Calculated properties

[PBEsol] bcc thallium, (111) slab, film 16.1 angstroms in thickness (remark: doubtful: it includes the strain energy of another functional's geometry): surface formation energy = 0.32 J/m2; vs lab value: Tl (phase not stated): mean surface energy = 0.56 J/m² (553 K)
[PET-OMAD-S (machine-learned potential)] Al (aluminum) (space group Fm-3m), (311) slab, film 6.1 angstroms in thickness: surface formation energy = 1.11 J/m2; vs lab value: Al (Fm-3m): mean surface energy = 0.98 J/m²
[r2SCAN] layered α-lithium aluminum oxide, (11-20) slab, film 5.6 angstroms in thickness: surface formation energy = 2.20 J/m2
[MACE-MPA-0 (machine-learned potential)] HfZrO4 (HZO) (space group Cmmm), (100) slab, film 6.9 angstroms in thickness: surface formation energy = 0.66 J/m2
[SevenNet-0 (machine-learned potential)] Li4AlTaO6 (space group Amm2), (010) slab, film 5.2 angstroms in thickness: surface formation energy = 0.48 J/m2
[PBE] MoGeSi (space group I4mm), (110) slab, film 9.2 angstroms in thickness (remark: doubtful: it includes the strain energy of another functional's geometry): surface formation energy = 1.89 J/m2
[PET-OMAD-S (machine-learned potential)] rock-salt aluminum arsenide (space group Fm-3m), (001) slab, film 13.1 angstroms in thickness: surface formation energy = 0.49 J/m2
[PET-OMat-S (machine-learned potential)] MgHfN2 (space group I-42d), (110) surface, 6.9 Å film: surface formation energy = 1.77 J/m2
[WC] α-quartz germania (space group P3_221), (0001) slab, film 9.6 angstroms in thickness (remark: doubtful: it includes the strain energy of another functional's geometry): surface formation energy = 0.53 J/m2
[LDA] AgCuNiSn (space group F-43m), (110) slab, film 4.4 angstroms in thickness (remark: doubtful: it includes the strain energy of another functional's geometry): surface formation energy = 1.24 J/m2
[r2SCAN] Cd5SeTe4 (space group R3m), (010) slab, film 4.5 angstroms in thickness (remark: doubtful: it includes the strain energy of another functional's geometry): surface formation energy = 0.23 J/m2
[LDA] NiAs-type nickel(II) sulfide, (11-20) slab, film 8.5 angstroms in thickness: surface formation energy = 0.87 J/m2